Calculated properties

| crystal | space group | case | method | remark | energy of substitution [eV] |
|---|---|---|---|---|---|
| CaIn2O4 | Cmcm | F substituting for O (next to 2 Ca and 3 In), 1 in 16 | AM05 | doubtful: it includes the strain energy of another functional's geometry | -0.28 |